First-principles data

- Ni₂CaP₂ (#129): DFT-r2SCAN E_f -0.87 eV/atom
- Mn2Au3Al3 (P63/mcm): DFT-r2SCAN E_f -0.36 eV/atom
- Al₃Ga₂Ba₃ (#63): DFT-r2SCAN E_f -0.38 eV/atom
- Ga₄CuRh₃Sr₂ (#115): DFT-r2SCAN E_f -0.60 eV/atom